Q: What does r²SCAN give for BSc in #187?
A: The volume is 13.6 Å³/atom.

Q: What does r²SCAN give for FeLi4NbO11Si2 in #6?
A: The volume is 10.6 Å³/atom.

Task: estimate the r²SCAN+rVV10 result for Sc2GeSe5 in P-1.
Answer: volume 25.4 Å³/atom

Q: What does r²SCAN give for MgO6Y2Zr in #146?
A: The volume is 13.0 Å³/atom.

Task: estimate the r²SCAN+rVV10 result for Cs10Pb5Rb2S4Sn3Ti in #1.
Answer: volume 43.6 Å³/atom

Task: estimate the r²SCAN result for FeIn2Te4 in #31.
Answer: volume 34.6 Å³/atom

Q: What does r²SCAN+rVV10 give for As2Nb3Rh2 in #62?
A: The volume is 15.7 Å³/atom.

Q: What does r²SCAN give for GeRu3Sc in #11?
A: The volume is 15.2 Å³/atom.

Q: What does r²SCAN give for Si3Y2 in #62?
A: The volume is 21.3 Å³/atom.

Q: What does r²SCAN give for MoNbSn2 in #13?
A: The volume is 25.5 Å³/atom.

Q: What does r²SCAN+U give for MnO5Sr2Y in #129?
A: The volume is 14.1 Å³/atom.

Task: estimate the r²SCAN+rVV10 result for ScSbS3 in I4/mmm.
Answer: volume 21.0 Å³/atom

Q: What does r²SCAN+rVV10 give for CuMgMnPtSe4 in #115?
A: The volume is 22.8 Å³/atom.

Q: What does r²SCAN+U give for Al3CrO6 in #163?
A: The volume is 8.8 Å³/atom.

Q: What does r²SCAN+U give for Al13Cr6Li9O30 in #10?
A: The volume is 9.0 Å³/atom.

Q: What does r²SCAN give for BaMg2Te3 in #164?
A: The volume is 31.6 Å³/atom.